First-principles data

[MACE-MPA-0 (machine-learned potential)] CePt2Zn3 in P6/mmm, no. 191: bulk modulus = 110 GPa
[LDA] AlInS2 in R3m, no. 160: bulk modulus = 65 GPa
[LDA] CdPo in F-43m, no. 216: bulk modulus = 41 GPa
[PBEsol] Mg3Cd2HgSe6 in P3m1: bulk modulus = 50 GPa
[SevenNet-0 (machine-learned potential)] Hf2Co in I4/mcm, no. 140: bulk modulus = 117 GPa
[PET-MAD-S 1.6 (machine-learned potential)] BaCaSnAs2 in Cmc2_1, no. 36: bulk modulus = 38 GPa
[SevenNet-0 (machine-learned potential)] Ta7Pd in Pm-3, no. 200: bulk modulus = 217 GPa
[PET-OMAD-S (machine-learned potential)] Ca3Zn3Hg in Imm2: bulk modulus = 36 GPa
[PET-MAD-S 1.6 (machine-learned potential)] Na2CdPb in Cmcm, no. 63: bulk modulus = 18 GPa
[EAM (force field)] Pt7Al in Fm-3m, no. 225: bulk modulus = 264 GPa
[MACE-MPA-0 (machine-learned potential)] BaCa3O4 in Cmmm, no. 65: bulk modulus = 88 GPa
[r²SCAN] Cu2ZnTiS2Se2 in Fmm2: bulk modulus = 76 GPa
[PET-OMAD-S (machine-learned potential)] CdHgZn2S4 in Ama2, no. 40: bulk modulus = 67 GPa
[MACE-MPA-0 (machine-learned potential)] CaIn2Bi2 in P6_3/mmc, no. 194: bulk modulus = 30 GPa
[EAM (force field)] Ti3Co4 in I4/mmm, no. 139: bulk modulus = 139 GPa
[PET-MAD-S 1.6+D3(BJ) (machine-learned potential)] Ga4Al4Se7S in P3m1, no. 156: bulk modulus = 35 GPa